Sr₃CuGa₃ (space group C2/m)
functional: DFT-r2SCAN
4d-projected local density of states at the Fermi level per eV per strontium atom: 0.55
3d-projected local density of states at the Fermi level per eV per copper atom: 0.12
4s-projected local density of states at the Fermi level per eV per gallium atom: 0.033
4p-projected local density of states at the Fermi level per eV per gallium atom: 0.81

NbV (space group Pm3̄m)
functional: DFT-r2SCAN
4d-projected local density of states at the Fermi level per eV per niobium atom: 1.25
3d-projected local density of states at the Fermi level per eV per vanadium atom: 1.49

Ti₂Pd₅Cu (space group I4/mmm)
functional: DFT-r2SCAN
3d-projected local density of states at the Fermi level per eV per titanium atom: 1.72
4d-projected local density of states at the Fermi level per eV per palladium atom: 0.16
3d-projected local density of states at the Fermi level per eV per copper atom: 0.11

YZnGa₃ (space group C2)
functional: DFT-r2SCAN
4d-projected local density of states at the Fermi level per eV per yttrium atom: 0.44
3d-projected local density of states at the Fermi level per eV per zinc atom: 0.010
4s-projected local density of states at the Fermi level per eV per gallium atom: 0.058
4p-projected local density of states at the Fermi level per eV per gallium atom: 0.11

Cr₃Fe₂Si₂ (space group R3m)
functional: DFT-r2SCAN
3d-projected local density of states at the Fermi level per eV per chromium atom: 0.66
3d-projected local density of states at the Fermi level per eV per iron atom: 0.97
3p-projected local density of states at the Fermi level per eV per silicon atom: 0.057

SrPd₂AuGe (space group P4/nmm)
functional: DFT-r2SCAN
4d-projected local density of states at the Fermi level per eV per strontium atom: 0.23
4d-projected local density of states at the Fermi level per eV per palladium atom: 0.28
5d-projected local density of states at the Fermi level per eV per gold atom: 0.10
4s-projected local density of states at the Fermi level per eV per germanium atom: 0.027
4p-projected local density of states at the Fermi level per eV per germanium atom: 0.65

La₄Sb₃As (space group Cmmm)
functional: r2SCAN+rVV10
5d-projected local density of states at the Fermi level per eV per lanthanum atom: 0.052
4f-projected local density of states at the Fermi level per eV per lanthanum atom: 0.016
5s-projected local density of states at the Fermi level per eV per antimony atom: 0.00
5p-projected local density of states at the Fermi level per eV per antimony atom: 0.066
4s-projected local density of states at the Fermi level per eV per arsenic atom: 0.00
4p-projected local density of states at the Fermi level per eV per arsenic atom: 0.045

Pd7InBi2Te2 (space group I4/mmm)
functional: DFT-r2SCAN
4d-projected local density of states at the Fermi level per eV per palladium atom: 0.20
5s-projected local density of states at the Fermi level per eV per indium atom: 0.081
5p-projected local density of states at the Fermi level per eV per indium atom: 0.17
6s-projected local density of states at the Fermi level per eV per bismuth atom: 0.027
6p-projected local density of states at the Fermi level per eV per bismuth atom: 0.47
5s-projected local density of states at the Fermi level per eV per tellurium atom: 0.030

SrAgGa (space group P63/mmc)
functional: DFT-r2SCAN
4d-projected local density of states at the Fermi level per eV per strontium atom: 0.54
4d-projected local density of states at the Fermi level per eV per silver atom: 0.079
4s-projected local density of states at the Fermi level per eV per gallium atom: 0.028
4p-projected local density of states at the Fermi level per eV per gallium atom: 1.20

La₂Ir₄Sn₃Ge (space group P4̄m2)
functional: DFT-r2SCAN
5d-projected local density of states at the Fermi level per eV per lanthanum atom: 0.70
4f-projected local density of states at the Fermi level per eV per lanthanum atom: 0.084
5d-projected local density of states at the Fermi level per eV per iridium atom: 0.45
5s-projected local density of states at the Fermi level per eV per tin atom: 0.047
5p-projected local density of states at the Fermi level per eV per tin atom: 0.32
4s-projected local density of states at the Fermi level per eV per germanium atom: 0.023

Mg₈Rh₂Ag (space group C2/m)
functional: DFT-r2SCAN
4d-projected local density of states at the Fermi level per eV per rhodium atom: 0.29
4d-projected local density of states at the Fermi level per eV per silver atom: 0.030

K₂LaPaSe₄ (space group P2/m)
functional: r2SCAN+rVV10
5d-projected local density of states at the Fermi level per eV per lanthanum atom: 0.35
4f-projected local density of states at the Fermi level per eV per lanthanum atom: 0.049
6d-projected local density of states at the Fermi level per eV per protactinium atom: 0.72
5f-projected local density of states at the Fermi level per eV per protactinium atom: 1.30
4p-projected local density of states at the Fermi level per eV per selenium atom: 0.039

YMg₃₀VO₃₂ (space group P4/mmm)
functional: r2SCAN+U
4d-projected local density of states at the Fermi level per eV per yttrium atom: 0.087
3d-projected local density of states at the Fermi level per eV per vanadium atom: 0.021
2p-projected local density of states at the Fermi level per eV per oxygen atom: 0.006

ZrIr₂Zn (space group P4/mmm)
functional: DFT-r2SCAN
4d-projected local density of states at the Fermi level per eV per zirconium atom: 0.20
5d-projected local density of states at the Fermi level per eV per iridium atom: 0.15
3d-projected local density of states at the Fermi level per eV per zinc atom: 0.013

Sr₂PtAl₃ (space group P6₃/mmc)
functional: DFT-r2SCAN
4d-projected local density of states at the Fermi level per eV per strontium atom: 0.30
5d-projected local density of states at the Fermi level per eV per platinum atom: 0.16
3p-projected local density of states at the Fermi level per eV per aluminum atom: 0.28

Y₃Ni₃Ga₈ (space group Cm)
functional: DFT-r2SCAN
4d-projected local density of states at the Fermi level per eV per yttrium atom: 0.58
3d-projected local density of states at the Fermi level per eV per nickel atom: 0.52
4s-projected local density of states at the Fermi level per eV per gallium atom: 0.047
4p-projected local density of states at the Fermi level per eV per gallium atom: 0.26

Ti₆MoRu₅ (space group Immm)
functional: DFT-r2SCAN
3d-projected local density of states at the Fermi level per eV per titanium atom: 0.29
4d-projected local density of states at the Fermi level per eV per molybdenum atom: 0.81
4d-projected local density of states at the Fermi level per eV per ruthenium atom: 0.27

BaPd₆O₁₂ (space group C2/m)
functional: DFT-r2SCAN
5d-projected local density of states at the Fermi level per eV per barium atom: 0.069
4d-projected local density of states at the Fermi level per eV per palladium atom: 0.52
2p-projected local density of states at the Fermi level per eV per oxygen atom: 0.23

Sr3CuAu (space group C2/m)
functional: DFT-r2SCAN
4d-projected local density of states at the Fermi level per eV per strontium atom: 0.74
3d-projected local density of states at the Fermi level per eV per copper atom: 0.047
5d-projected local density of states at the Fermi level per eV per gold atom: 0.033

SrAgSn (space group Pnma)
functional: DFT-r2SCAN
4d-projected local density of states at the Fermi level per eV per strontium atom: 0.49
4d-projected local density of states at the Fermi level per eV per silver atom: 0.095
5s-projected local density of states at the Fermi level per eV per tin atom: 0.026
5p-projected local density of states at the Fermi level per eV per tin atom: 0.90

Y₆In₅Sn (space group Immm)
functional: DFT-r2SCAN
4d-projected local density of states at the Fermi level per eV per yttrium atom: 0.56
5s-projected local density of states at the Fermi level per eV per indium atom: 0.075
5p-projected local density of states at the Fermi level per eV per indium atom: 0.23
5s-projected local density of states at the Fermi level per eV per tin atom: 0.073
5p-projected local density of states at the Fermi level per eV per tin atom: 0.22

MgCu2-type SrAl₂ (space group Fd3̄m)
functional: DFT-r2SCAN
4d-projected local density of states at the Fermi level per eV per strontium atom: 0.43
3p-projected local density of states at the Fermi level per eV per aluminum atom: 0.35

LaAl7 (space group Fm-3m)
functional: DFT-r2SCAN
5d-projected local density of states at the Fermi level per eV per lanthanum atom: 0.78
4f-projected local density of states at the Fermi level per eV per lanthanum atom: 0.22
3p-projected local density of states at the Fermi level per eV per aluminum atom: 0.38

Fe2TiGa (space group Fm-3m)
functional: DFT-r2SCAN
3d-projected local density of states at the Fermi level per eV per iron atom: 2.24
3d-projected local density of states at the Fermi level per eV per titanium atom: 0.44
4s-projected local density of states at the Fermi level per eV per gallium atom: 0.042
4p-projected local density of states at the Fermi level per eV per gallium atom: 0.31

Zr₃Ni₂Zn₃ (space group P6̄2m)
functional: DFT-r2SCAN
4d-projected local density of states at the Fermi level per eV per zirconium atom: 1.21
3d-projected local density of states at the Fermi level per eV per nickel atom: 0.43
3d-projected local density of states at the Fermi level per eV per zinc atom: 0.017

Sr₂Ni₄SnGe₃ (space group P4̄m2)
functional: DFT-r2SCAN
4d-projected local density of states at the Fermi level per eV per strontium atom: 0.42
3d-projected local density of states at the Fermi level per eV per nickel atom: 0.63
5s-projected local density of states at the Fermi level per eV per tin atom: 0.040
5p-projected local density of states at the Fermi level per eV per tin atom: 0.35
4s-projected local density of states at the Fermi level per eV per germanium atom: 0.040
4p-projected local density of states at the Fermi level per eV per germanium atom: 0.48

NiPt2Zn (space group Pmmm)
functional: DFT-r2SCAN
3d-projected local density of states at the Fermi level per eV per nickel atom: 0.76
5d-projected local density of states at the Fermi level per eV per platinum atom: 0.27
3d-projected local density of states at the Fermi level per eV per zinc atom: 0.008

MnSn₂S₄ (space group Imma)
functional: DFT-r2SCAN
3d-projected local density of states at the Fermi level per eV per manganese atom: 0.36
5s-projected local density of states at the Fermi level per eV per tin atom: 0.26
5p-projected local density of states at the Fermi level per eV per tin atom: 0.060
3p-projected local density of states at the Fermi level per eV per sulfur atom: 0.34

Zr2Ni3Si (space group P63/mmc)
functional: DFT-r2SCAN
4d-projected local density of states at the Fermi level per eV per zirconium atom: 1.03
3d-projected local density of states at the Fermi level per eV per nickel atom: 0.58
3p-projected local density of states at the Fermi level per eV per silicon atom: 0.16

VNi9Al2 (space group P4/mmm)
functional: DFT-r2SCAN
3d-projected local density of states at the Fermi level per eV per vanadium atom: 0.21
3d-projected local density of states at the Fermi level per eV per nickel atom: 0.60
3p-projected local density of states at the Fermi level per eV per aluminum atom: 0.081

ZrPt9In2 (space group P4/mmm)
functional: DFT-r2SCAN
4d-projected local density of states at the Fermi level per eV per zirconium atom: 0.18
5d-projected local density of states at the Fermi level per eV per platinum atom: 0.66
5s-projected local density of states at the Fermi level per eV per indium atom: 0.045
5p-projected local density of states at the Fermi level per eV per indium atom: 0.053

Ca₂AgAu₆ (space group P3̄m1)
functional: DFT-r2SCAN
3d-projected local density of states at the Fermi level per eV per calcium atom: 0.35
4d-projected local density of states at the Fermi level per eV per silver atom: 0.076
5d-projected local density of states at the Fermi level per eV per gold atom: 0.13